As3Sc8SeTe3 (R-3m, rhombohedral), neutral interstitial Te (Te(i)), 30-atom cell by r²SCAN => max. displacement of host atoms 0.080 Å
Sc2Se3 (R-3), neutral Sc interstitial, 40-atom cell by r²SCAN => max. displacement of host atoms 0.216 Å
CGeSiSn (Pm, monoclinic), neutral vacant C site (Va(C)) (next to 1 Si), 32-atom cell by r²SCAN => max. displacement of host atoms 0.359 Å
AsCsH2 (Cm, monoclinic), neutral vacant As site (Va(As)), 48-atom cell by PBEsol => max. displacement of host atoms 1.737 Å
Ba2CuSr2 (P4/mmm, tetragonal), neutral interstitial Sr (Sr(i)), 30-atom cell by r²SCAN (remark: doubtful: the cell, or its vacuum, may be too small for this result) => max. displacement of host atoms 2.468 Å
Mo2Nb3 (I4/mmm, tetragonal), neutral vacant Nb site (Va(Nb)) (14-fold site), 25-atom cell by r²SCAN => max. displacement of host atoms 0.069 Å
CuHfRh2 (P4/mmm, tetragonal), neutral O interstitial (O(i)), 32-atom cell by r²SCAN => max. displacement of host atoms 0.245 Å
HgS3Te2Zn4 (Cm, monoclinic), neutral interstitial Te (Te(i)), 30-atom cell by PBEsol (remark: doubtful: the result may have an error that comes from the set-up or the analysis) => max. displacement of host atoms 2.181 Å